TiCu6Al6 (Immm) was studied in PET-OMat-S (machine-learned potential), where its heat of formation equals -0.28 eV per atom.
EuRu2SiP (I4mm) was studied in r²SCAN, where its heat of formation equals -0.99 eV per atom.
MoNbS4 (Pmma) was studied in r2SCAN+D3(BJ), where its heat of formation equals -1.16 eV per atom.
SbAl3N4 (Cm) was studied in RPA@r2SCAN, where its heat of formation equals -0.73 eV per atom.
Within RPA@r2SCAN, Mo2GaC (R3m) is found to have a heat of formation of -0.15 eV per atom.
Within LDA, Cu2CdSnTe4 (Aem2) (remark: doubtful: it includes the strain energy of another functional's geometry) is found to have a heat of formation of -0.09 eV per atom.
Mn3Fe3Ga2 (Pmmm) was studied in r²SCAN (remark: doubtful: it includes the strain energy of another functional's geometry), where its heat of formation equals -0.04 eV per atom.
Ba2TcO4 (I4/mmm) was studied in LAK (remark: doubtful: it includes the strain energy of another functional's geometry), where its heat of formation equals -2.53 eV per atom.
Hf3NiO (Cmcm) was studied in GAM (remark: doubtful: it includes the strain energy of another functional's geometry), where its heat of formation equals -1.02 eV per atom.
Within r²SCAN, InSb (P-6m2) is found to have a heat of formation of 0.18 eV per atom. When InSb (F-43m) is measured, the formation enthalpy is -30.5 kJ/mol (298.15 K).
Ga2Si4O11 (P-1) was studied in rev-vdW-DF2, where its heat of formation equals -2.59 eV per atom.
W4IrPtNi2Al8 (Fmm2) was studied in r²SCAN, where its heat of formation equals -0.36 eV per atom.
MoSbF6 (P-3) was studied in r²SCAN (remark: not the ground state; doubtful: it includes the strain energy of another functional's geometry), where its heat of formation equals -2.47 eV per atom.
BeZnGe2N4 (Ama2) was studied in PET-OMAD-S (machine-learned potential), where its heat of formation equals -0.47 eV per atom.
MgLaNi2In2 (P-3m1) was studied in r²SCAN, where its heat of formation equals -0.34 eV per atom.
Within RPA@PBEsol, CoCu2In3 (P-3m1) (remark: doubtful: it includes the strain energy of another functional's geometry) is found to have a heat of formation of 0.06 eV per atom.